Calculated properties

At the HISS level, a Zn monovacancy complexed with an O monovacancy in indium gallium zinc oxide (InGaZnO4) in P2/m (with its cations ordered, on the O site with 2 Ga + 2 Zn neighbours at a mean 1.99 Å, net spin 1 μB at charge +1 and 0 μB at charge 0) (remark: one charge is never the lowest (negative U)) shows a configuration-coordinate difference ΔQ between the q = +1 and q = 0 equilibrium geometries of 2.85 amu^½ Å and a maximum atomic displacement between charge states +1 and 0 of 0.12 angstrom.
According to DD-r2SCAN, Os at a substitutional site in cubic diamond (carbon) (net spin 1 μB at charge +1 and 0 μB at charge 0) has a configuration-coordinate difference ΔQ between the q = +1 and q = 0 equilibrium geometries of 0.20 amu^½ Å and a maximum atomic displacement between charge states +1 and 0 of 0.01 angstrom.
At the r2SCAN level, Ga on Hf's site in HfZrO4 in Pc (net spin 1 μB at charge 0 and 0 μB at charge -1) (remark: the same atoms are lower as another defect) shows a configuration-coordinate difference ΔQ between the q = 0 and q = -1 equilibrium geometries of 2.57 amu^½ Å and a maximum atomic displacement between charge states 0 and -1 of 0.17 angstrom.
According to HSE06, an O vacancy near an interface of the Hf0.5Zr0.5O2/SiO2/Si(001) stack (2.3 Å into the amorphous SiO2 from interface 3, the second interface of SiO2 with Hf0.5Zr0.5O2, at a site bonded to 2 Si) (remark: one site in one model; one charge is only metastable; not converged with the cell's size; this method missed its lab check; includes rebonding) has a configuration-coordinate difference ΔQ between the +1 and 0 charge states of 23.7 amu^½ Å.
According to r2SCAN, N on Si's site in beta-Si3N4 in P63/m (net spin 1 μB at charge 0 and 0 μB at charge -1, in a metastable form at charge -1) has a configuration-coordinate difference ΔQ between the q = 0 and q = -1 equilibrium geometries of 1.39 amu^½ Å and a maximum atomic displacement between charge states 0 and -1 of 0.26 angstrom.
At the r2SCAN level, interstitial Li complexed with a lattice vacancy in elemental silicon (Si) (net spin 2 μB at charge +1 and 3 μB at charge 0) (remark: the spin is unsure) shows a configuration-coordinate difference ΔQ between the q = +1 and q = 0 equilibrium geometries of 2.57 amu^½ Å and a maximum atomic displacement between charge states +1 and 0 of 0.56 angstrom.
At the DD-r2SCAN level, a Si atom occupying a Zr lattice site in monoclinic zirconium oxide in P21/c (net spin 1 μB at charge +1 and 0 μB at charge 0, in a metastable form at charge 0) (remark: it has rearranged away from the named sites) shows a configuration-coordinate difference ΔQ between the q = +1 and q = 0 equilibrium geometries of 2.81 amu^½ Å and a maximum atomic displacement between charge states +1 and 0 of 0.22 angstrom.
At the DD-r2SCAN level, a vacancy of Al in alpha-Al2O3 in R-3c (net spin 3 μB at charge +2 and 2 μB at charge +1) (remark: the same atoms are lower as another defect) shows a configuration-coordinate difference ΔQ between the q = +2 and q = +1 equilibrium geometries of 1.60 amu^½ Å and a maximum atomic displacement between charge states +2 and +1 of 0.17 angstrom.
According to DD-r2SCAN, interstitial H complexed with interstitial H in baddeleyite-type hafnium dioxide (net spin 1 μB at charge +1 and 0 μB at charge 0, in a metastable form at charge +1) (remark: one charge is never the lowest (negative U)) has a configuration-coordinate difference ΔQ between the q = +1 and q = 0 equilibrium geometries of 4.13 amu^½ Å and a maximum atomic displacement between charge states +1 and 0 of 0.80 angstrom.
According to HSE06, a Ga atom occupying a P lattice site in indium monophosphide (InP) (net spin 2 μB at charge 0 and 1 μB at charge -1) (remark: the spin is unsure) has a configuration-coordinate difference ΔQ between the q = 0 and q = -1 equilibrium geometries of 3.11 amu^½ Å and a maximum atomic displacement between charge states 0 and -1 of 0.14 angstrom.
At the DD-r2SCAN level, a Ru atom occupying an Al lattice site in aluminium nitride (AlN) (net spin 1 μB at charge 0 and 2 μB at charge -1) (remark: the spin is unsure) shows a configuration-coordinate difference ΔQ between the q = 0 and q = -1 equilibrium geometries of 0.95 amu^½ Å and a maximum atomic displacement between charge states 0 and -1 of 0.13 angstrom.
According to HSE06, interstitial H near the interface of amorphous Al2O3 on β-Ga2O3(-201) (5.3 Å into the amorphous Al2O3 from interface 1, bonded to 1 O at charge +1, bonded to 2 Al at charge -1) (remark: one site in one model; one charge is only metastable; this method missed its lab check; includes rebonding) has a configuration-coordinate difference ΔQ between the +1 and -1 charge states of 10.5 amu^½ Å.